Computed values

| crystal | space group | case | functional | remark | substitution energy [eV] |
|---|---|---|---|---|---|
| MoSSe | R3m, #160 | substitutional Br impurity at the S site (Br_S), under -3% of biaxial strain in the (0001) plane (on the ordered crystal's own axes), 1 in 12 | DFT (PBEsol) | doubtful: it includes the strain energy of another functional's geometry | 1.40 |
| WGeSi | I4mm, #107 | substitutional Sn impurity at the Ge site (Sn_Ge), 1 in 9 | r2SCAN meta-GGA | doubtful: it includes the strain energy of another functional's geometry | 1.19 |
| InNa3O2 | Pmmm, #47 | substitutional Pb impurity at the In site (Pb_In), 1 in 4 | SCAN | doubtful: it includes the strain energy of another functional's geometry | -0.04 |
| theta-Al2Cu | I4/mcm | Fe substituting for Cu, 1 in 8 | DFT (PBE) | doubtful: it includes the strain energy of another functional's geometry | -0.13 |